First-principles data

We ran optB88-vdW//rev-vdW-DF2 on the reaction Ir(MeCp)(cod)* → Ir(cod)* + (MeCp)* on Ir(211) precovered with 7.7 O per nm² (1.82 nm² cell, cod: 1,5-cyclooctadiene) (remark: the same calculation in rev-vdW-DF2 missed its lab check on clean surfaces' barriers) and found that its TS energy vs. gas-phase reactant is -2.11 eV.

We ran rev-vdW-DF2 on the reaction Rh(EtCp)(cod)* → Rh(EtCp)* + cod* on Rh(111) precovered with 10.2 H per nm² (1.57 nm² cell, cod: 1,5-cyclooctadiene) (remark: this method missed its lab check on clean surfaces' barriers; any barrier to entering the layer is left out; DFT didn't follow the whole path) and found that its TS energy vs. gas-phase reactant is 0.09 eV.

We ran rev-vdW-DF2 on IrF6* → IrF5* + F* on Si-terminated IrSi(011) (b < a < c) with 7.6 Cl nm⁻² preadsorbed (1.57 nm² cell) (remark: this method missed its lab check on clean surfaces' barriers; the barrier may be too high, as the path starts above the reactants' lowest state; the layer rearranges into a higher form than its reference, and a lower one may exist; any barrier to entering the layer is left out; the saddle is mainly another motion than the bond's breaking) and found that its TS energy vs. gas-phase reactant is -2.07 eV.

When dissociation of adsorbed Si2H6 into SiH3SiH2* and H* on Si-terminated MoSi2(112) (tetragonal phase) bearing 4.0 PF3 per nm² (1.24 nm² cell) is calculated with optB88-vdW//rev-vdW-DF2 (remark: the same calculation in rev-vdW-DF2 missed its lab check on clean surfaces' barriers; the layer has a lower arrangement that the search missed; the surface itself rearranges; counts from the reactant's rearranged layer; the top may be too high, as its layer is in a higher form than the reactant's; the search may have missed a lower arrangement of the layer), the TS energy vs. gas-phase reactant is -0.08 eV.

When the reaction SiH2Cl2* → SiHCl2* + H* on Si-terminated NiSi2(111) precovered with 1.7 PF3 per nm² (1.15 nm² cell) is calculated with RPBE//rev-vdW-DF2, the TS energy vs. gas-phase reactant is 0.82 eV and the change in transition-state energy from the clean surface, with both energies relative to the gas is 0.04 eV.

When the reaction Ru(MeCp)2* → Ru(cyclo[C(CH2)CHCHCHCH])(MeCp)* + H* on Ru(0001) precovered with 7.5 CO per nm² (1.59 nm² cell) is calculated with r²SCAN+rVV10//rev-vdW-DF2 (remark: the same calculation in rev-vdW-DF2 missed its lab check on clean surfaces' barriers; any barrier to entering the layer is left out), the TS energy vs. gas-phase reactant is -1.65 eV.

We ran rev-vdW-DF2 on the reaction SiH2F2* → SiH2F* + F* on Pt(111) (remark: this method missed its lab check; it probably has a faster way to split; only an estimate, as no saddle converged; a reactant or product has no intact minimum) and found that its TS energy vs. gas-phase reactant is 0.46 eV.

When SiH3CH3_ad → CH3_ad + SiH3_ad on Nb-precovered NbSi2(10-12) (Si-term., 16.9 Nb_ad/nm²) (1.53 nm² cell) is calculated with rev-vdW-DF2 (remark: this method missed its lab check on clean surfaces' barriers; the surface itself rearranges; the layer rearranges into a lower form than its reference; the layer is metastable; only an estimate, as no saddle converged), the TS energy vs. gas-phase reactant is -1.81 eV.